Simulation summary

r²SCAN+rVV10 run on rock salt Al0.75Sc0.25N with Ca on 4.17% of the cation sites and Si on 4.17% of the cation sites, stress-free, one quasi-random Al32Sc12Si2Ca2N48 cell finished: effective coordination of Si atoms = 5.9, mean interatomic distance from Si to its bonded neighbors = 1.973 Å, effective coordination of N atoms = 5.7, mean interatomic distance from N to its bonded neighbors = 2.079 Å